K3CuMg2Cl9 (C2/m) | HSE06 hybrid DFT | largest sphere-integrated Cu moment magnitude 0.71 μB
GdAu3Al7 (R-3c) | r2SCAN meta-GGA | compression modulus 112 GPa
MgCuAl4 (Cmcm) | r2SCAN meta-GGA | modulus of elasticity in shear 41.7 GPa | Young's modulus 107 GPa | Poisson's ratio σ 0.29 | D_calc 3.24 g cm⁻³ | K 84.3 GPa | universal anisotropy index A^U 0.52
Ti4CuGe3 (I4/mcm) | r2SCAN meta-GGA | absolute value of eQV_zz/h at the copper nucleus 11.0 MHz | highest nuclear quadrupole resonance frequency of copper 5.51 MHz